formula & space group & system & functional & remark & highest phonon wavenumber at q = 0 (without LO–TO splitting) [1/cm] \\
\hline
Y5ScN6 & C2/m & - & PET-MAD-S 1.6 (machine-learned potential) & without LO-TO splitting & 576 \\
cadmium hafnium oxide Cd6HfO8 & Fm-3m & cell parameters taken from Ca6HfO8 & MACE-MPA-0 (machine-learned potential) & without LO-TO splitting & 566 \\
N2OZr2 & I4/mmm & - & SevenNet-l3i5 (machine-learned potential) & without LO-TO splitting & 727 \\
magnesium mercury zinc selenide MgHgZn2Se4 & P-4m2 & biaxially strained by -4.5% in the (001) plane & GGA-PBEsol & without LO-TO splitting & 340 \\
Rb4SSe & P4/mmm & +1% (001) biaxial strain, out-of-plane dimension fixed & vdW-DF-cx & without LO-TO splitting & 162 \\
hafnium zirconium boride HfZrB4 & Immm & - & MACE-MPA-0 (machine-learned potential) & without LO-TO splitting & 731 \\
titanium orthosilicate (TiSiO4) & Pmc21 & - & GGA-PBEsol & without LO-TO splitting & 1135 \\
Au2Cs4PSb & Amm2 & - & PET-MAD-S 1.6 (machine-learned potential) & without LO-TO splitting & 299 \\